DFT results

Compound & Theory & Specific interfacial energy [J/m2] \\
\hline
TiB2 on top of Cd2SeTe(001) & DFT-r2SCAN & 2.12 \\